Within transition-state theory on rev-vdW-DF2//r2SCAN+rVV10, tetrakis(ethylmethylamido)hafnium adsorbed on a full inhibitor layer of trimethoxy(propyl)silane (bound by Si(nPr)(OMe)3 + H* → SiC5H13O2* + CH4O; 2.8 per nm²), less one molecule per cell, on OH-terminated amorphous SiO2 (4.1 OH nm⁻²) (cell footprint 1.45 nm²) (remark: not checked against measurements; crowded by its periodic images; one patch of a glass that a learned potential made; the slab has a lower form; with estimated vibrations) is found to have an Arrhenius activation energy Ea,des for desorption of the intact molecule, T = 250 °C of 0.90 eV, a log10 of the molecular desorption rate constant in s⁻¹ at 150 °C of 9.7 and a log10 of the molecular desorption rate constant in s⁻¹ at 250 °C of 11.8.

Dicarbonyl(methylcyclopentadienyl)(nitrosyl)molybdenum adsorbed on a full inhibitor layer of (dimethylamino)trimethylsilane (bound by SiMe3(NMe2) → SiC5H14N* + ½ H2; 2.0 per nm²), less one molecule per cell, on clean W(110) (cell footprint 1.48 nm²) was studied in transition-state theory on r2SCAN+rVV10 (remark: not checked against measurements; with estimated vibrations), where its Arrhenius activation energy Ea,des for desorption of the intact molecule, T = 250 °C equals 6.25 eV, its log10 of the frequency factor for molecular desorption in s⁻¹ at 250 °C equals 22.1, its log10 of the molecular desorption rate constant in s⁻¹ at 150 °C equals -52.4, its log10 of the molecular desorption rate constant in s⁻¹ at 250 °C equals -38.1 and its log10 of the molecular desorption rate constant in s⁻¹ at 350 °C equals -28.5.

Within transition-state theory on r2SCAN+rVV10, MoO2Cl2 adsorbed on a full inhibitor layer of butylamine (bound by BuNH2 + OH* → C4H10N* + H2O; 3.6 per nm²) on OH-terminated amorphous Al2O3 (7.2 OH nm⁻²) (cell footprint 1.11 nm²) (remark: not checked against measurements; one patch of a glass that a learned potential made; the slab has a lower form; with estimated vibrations) is found to have an Arrhenius activation energy Ea,des for desorption of the intact molecule, T = 400 °C of 0.96 eV, a log10 of the frequency factor for molecular desorption in s⁻¹ at 400 °C of 17.8, a log10 of the molecular desorption rate constant in s⁻¹ at 250 °C of 8.4, a log10 of the molecular desorption rate constant in s⁻¹ at 400 °C of 10.5 and a log10 of the molecular desorption rate constant in s⁻¹ at 550 °C of 11.8.

RuO4 adsorbed on a full inhibitor layer of 2,2,6,6-tetramethyl-3,5-heptanedione (enol) (bound by Hthd + NH2* → C11H19O2* + NH3; 1.7 per nm²) on amorphous Si3N4 with 4.3×10¹⁴ cm⁻² NH2 and 4.3×10¹⁴ cm⁻² NH (cell footprint 1.16 nm²) was studied in transition-state theory on optB88-vdW//r2SCAN+rVV10 (remark: not checked against measurements; its electronic state is in doubt; one patch of a glass that a learned potential made; the slab has a lower form; with estimated vibrations), where its Arrhenius activation energy Ea,des for desorption of the intact molecule, T = 250 °C equals 0.55 eV, its log10 of the molecular desorption rate constant in s⁻¹ at 150 °C equals 8.8, its log10 of the molecular desorption rate constant in s⁻¹ at 250 °C equals 10.1 and its log10 of the molecular desorption rate constant in s⁻¹ at 350 °C equals 10.9.

RuO4 adsorbed on a full inhibitor layer of iodoethane (bound by EtI → C2H4* + I* + ½ H2; 2.5 per nm²), less one molecule per cell, on clean Ru(0001) (cell footprint 1.57 nm²) was studied in transition-state theory on r2SCAN+rVV10 (remark: not checked against measurements; with estimated vibrations), where its Arrhenius activation energy Ea,des for desorption of the intact molecule, T = 250 °C equals 4.64 eV, its log10 of the frequency factor for molecular desorption in s⁻¹ at 250 °C equals 17.7, its log10 of the molecular desorption rate constant in s⁻¹ at 150 °C equals -37.5, its log10 of the molecular desorption rate constant in s⁻¹ at 250 °C equals -26.9 and its log10 of the molecular desorption rate constant in s⁻¹ at 350 °C equals -19.8.

Within transition-state theory on HSE06-D3(BJ)//r2SCAN+rVV10, (cyclopentadienyl)tris(dimethylamido)hafnium adsorbed on a full inhibitor layer of 3-hexyne (bound by hexyne + H* → C6H11*; 2.5 per nm²), less one molecule per cell, on amorphous HfO2 with 6.7 OH per nm² (1.19 nm² cell) (remark: not checked against measurements; one patch of a glass that a learned potential made; with estimated vibrations) is found to have an Arrhenius activation energy Ea,des for desorption of the intact molecule, T = 250 °C of 1.12 eV, a log10 of the molecular desorption rate constant in s⁻¹ at 150 °C of 5.8, a log10 of the molecular desorption rate constant in s⁻¹ at 250 °C of 8.3 and a log10 of the molecular desorption rate constant in s⁻¹ at 350 °C of 10.0.